Crystal, Space group, Case, Method, Remark, Result
Sr₂TiZrO₆, No. 123, -, rigid-ion Morse (force field), -, volume 13.3 Å³ per atom
La2YAl3O9, Cmmm, "+3% biaxial strain in the (001) plane, other dimensions held", DFT-PBE, doubtful, hole mass (harmonic mean over directions) 0.891 m_e
strontium zirconium selenide, No. 194, -, DFT (r2SCAN), -, formation energy -1.71 eV per atom
ordered Ta₀.₆Nb₀.₄C, No. 8, [001] axis strained uniaxially by +0.5%, DFT-PBEsol, -, "density of states within about 0.2 eV of the Fermi level 0.809 states/eV per atom; energy relative to the unstrained cell 0.235 meV/atom; uniaxial stress, positive in tension 1.240 GPa"